DFT results

Crystal & Space group & Theory & Lowest optical phonon frequency at Γ (imaginary shown as negative) [cm^-1] & Average κ_L at room temperature [W/mK] & Phonon thermal conductivity perpendicular to the c-axis at room temperature [W/mK] & κ_L along the c axis at room temperature [W/mK] & κ_l,avg (300 K, no isotope scattering) [W/mK] \\
\hline
MgCd2Zn5O8 & P3m1 & r2SCAN meta-GGA & 26.23 & 12.07 & 15.62 & 4.973 & 12.84 \\